RbAgHgS2 (space group Cmme) was studied in r²SCAN+rVV10, where its computed band gap equals 1.5 eV.
LiCaSi2 (space group Pnma) was studied in r²SCAN+rVV10, where its computed band gap equals 0.0 eV.
LiSrSb (space group P-62m) was studied in DFT (LDA), where its computed band gap equals 0.8 eV.
Within DFT-r2SCAN, Na23Ba6B30 (space group P4/mmm) is found to have a computed band gap of 0.0 eV.
Within DFT-r2SCAN, V2Pd (space group P4/nmm) is found to have a computed band gap of 0.0 eV.
NaTaO2F2 (space group Pnc2) was studied in DFT-HSE06, where its computed band gap equals 5.0 eV.
Within DFT-HSE06, TiP2O6F2 (space group P-3m1) is found to have a computed band gap of 4.0 eV.
Li2HgSnTe4 (space group I-42m) was studied in DFT-HSE06, where its computed band gap equals 1.3 eV.
Cs2Sn2O3 (space group Pmmn) was studied in DFT (LDA), where its computed band gap equals 1.0 eV.
Within DFT-HSE06, Ba2SeO5 (space group I4mm) is found to have a computed band gap of 3.9 eV.
Li2MgF4 (space group Fd-3m) was studied in DFT-r2SCAN, where its computed band gap equals 8.0 eV.
LaRu4Bi12 (space group Im-3) was studied in DFT-r2SCAN, where its computed band gap equals 0.0 eV.
Within DFT-PBE, Ag2YBiS4 (space group P3m1) is found to have a computed band gap of 0.8 eV.
Within HSE06+D3, HfZrSeS5 (space group Pm) is found to have a computed band gap of 1.7 eV.
HfO(ClO2)2 (space group C2) (no spin) was studied in DFT-r2SCAN, where its computed band gap equals 3.0 eV.
KVMoO6 (space group Cc) was studied in DFT-r2SCAN, where its computed band gap equals 2.8 eV.